r2SCAN gives Y2CuAl8 in P4/mmm a bulk modulus K of 82 GPa.
r2SCAN gives SrMgAu2Zn2 in P-3m1 a bulk modulus K of 66 GPa.
r2SCAN gives YMg3Rh8 in R3m a bulk modulus K of 166 GPa.
r2SCAN predicts that TaFe4Ir in F-43m has a bulk modulus K of 208 GPa.
r2SCAN+rVV10 predicts that La6GeAs3S2 in C2/m has a bulk modulus K of 72 GPa.
r2SCAN predicts that Ba4CrPa3O12 in Im-3m has a bulk modulus K of 133 GPa.
r2SCAN gives YNiB4 in I4/mmm a bulk modulus K of 196 GPa.
When CaWO4 (tetragonal, I41/a) is measured, the bulk modulus is 80.54 GPa (293 K, adiabatic, Hill average of single-crystal elastic constants). r2SCAN predicts that CaWO4 in P2/c has a bulk modulus K of 84 GPa.
r2SCAN+rVV10 predicts that BaLa3S4 in P6_3/mmc has a bulk modulus K of 74 GPa.
r2SCAN gives Na2MgPb in P63/mmc a bulk modulus K of 23 GPa.
r2SCAN gives Cd5ZnO6 in C2/m a bulk modulus K of 152 GPa.
r2SCAN+rVV10 predicts that Sb16Se3 in R-3m has a bulk modulus K of 41 GPa.
r2SCAN gives YbPdAl in Pnma a bulk modulus K of 88 GPa.
r2SCAN gives HfZr2Si2 in P4/mbm a bulk modulus K of 142 GPa.
r2SCAN gives Ba4CaCu3O9 in Pm-3n a bulk modulus K of 105 GPa.
r2SCAN+rVV10 gives BaSrCu2 in P6_3mc a bulk modulus K of 23 GPa.